Computed values

formula & symmetry & system & method & remark & result \\
\hline
NaRu$_2$As$_2$ & Pnma & - & PBEsol & - & magnetization M 0.00 μB per atom \\
GaCr4Se8 & F-43m & - & r2SCAN & - & maximum on-site magnetic moment 2.85 μB; saturation magnetisation μ_0M_s 0.45 T; absolute value of the spin polarization at E$_F$ 100 %; energy of the lowest non-ferromagnetic order relative to the ferromagnetic state 24 meV per magnetic atom \\
Sr$_2$CuPtO$_6$ & I4/m & - & r2SCAN & - & mass per unit volume 7.25 g/cm³; decomposition energy (negative if stable) 58 meV per atom; E$_{coh}$ per atom 4.65 eV atom⁻¹; DOS at the Fermi level 0.38 per eV per atom \\
K$_2$NiAlF$_6$ & I4/mmm & - & r2SCAN+U & the magnetic order is undecided & magnetization M 0.10 μB per atom \\
Sr$_4$Fe$_4$O$_{11}$ & Cmmm & species: O2, floor: O2 1.5 & r2SCAN & - & reaction energy for O$_2$ evolution 3.25 eV per molecule; mass loss as O$_2$ in the first decomposition step 2.1 % \\
CaMg$_2$AsP & P3m1 & - & r2SCAN+rVV10 & - & formation enthalpy -1.14 eV atom⁻¹ \\
NdZn$_3$As$_3$ & P6$_3$/mmc & - & r2SCAN & - & mass per unit volume 6.09 g/cm³; decomposition energy (negative if stable) -14 meV per atom \\
Ba$_2$RhNbSe$_6$ & P$\bar{3}$m1 & - & r2SCAN+rVV10 & - & average volume per atom 25.8 A^3/atom \\
CsCdP & P4/nmm & - & PBE & - & mass per unit volume 4.89 g/cm³; E$_{coh}$ per atom 1.99 eV atom⁻¹ \\
Ba$_4$Co$_4$O$_{11}$ & R$\bar{3}$m & - & r2SCAN+U & - & mass per unit volume 5.95 g/cm³ \\
Ra2BiCoO6 & I4/mmm & - & r2SCAN+U & - & average volume per atom 14.8 A^3/atom \\
ordered ZrI$_{0.5}$Br$_{2.5}$ & Amm2 & - & r2SCAN+rVV10 & - & magnetization M 0.00 μB per atom \\